DFT results

Crystal	Case	Method	Remark	Standard free energy change ΔG° at 25 °C [kJ mol⁻¹]
aqueous conversion of [Ni(CHO2)(H2O)5]⁺ (octahedral, triplet, ligand bound by 1 carboxyl O) to [Ni(CHO2)(H2O)4]⁺ (octahedral, triplet, ligand bound by 2 carboxyl O)	balanced by liquid water; ligand, in any protonation state: formate	PBE0-D3(BJ)/SMD//B3LYP-D4 with no outer waters	not checked against measurements	12.1
aqueous conversion of [In(C2H4NO2)(H2O)4]²⁺ (octahedral, singlet, ligand bound by 1 amine N and 1 carboxyl O) to [In(C2H4NO2)(H2O)5]²⁺ (capped trigonal prismatic, singlet, ligand bound by 1 amine N and 1 carboxyl O)	balanced by liquid water; ligand, in any protonation state: glycinate	r2SCAN-D4/SMD//B3LYP-D4 with no outer waters	not checked against measurements	12.7
conversion of singlet octahedral [InF2(H2O)4]⁺ to singlet trigonal bipyramidal [InF2(H2O)3]⁺ in aqueous solution	balancing H2O in the liquid state	LC-ωPBE-D3(BJ)/SMD//B3LYP-D4 with no outer waters	not checked against measurements; a structure keeps a stray imaginary mode	23.2
aqueous conversion of [Ga(NH3)2(OH)(H2O)3]²⁺ (octahedral, singlet) to [Ga(NH3)2(OH)(H2O)]²⁺ (tetrahedral, singlet)	balancing H2O in the liquid state	PBE0-D3(BJ)/SMD//B3LYP-D4 with no outer waters	not checked against measurements	7.8